Calculated properties

F-terminated m-HfO₂(1̄11) (18.3 F nm⁻²), surface F atom (bonded to Hf, and to B of the adsorbate; 0.5 Å below the adsorbate-free surface's top heavy atom) beside intact adsorbed BF3, adsorbed at a surface density of 0.76 × 10¹⁴ per cm² by r2SCAN ΔSCF on r2SCAN+rVV10 geometries (remark: its lab check passed, but had no case like this; the surface is metastable, as it has a lower form; a bond of the surface opens) -> core-level F 1s binding energy (from the vacuum level of the adsorbate-free surface, calibrated to one measured line) 693.26 eV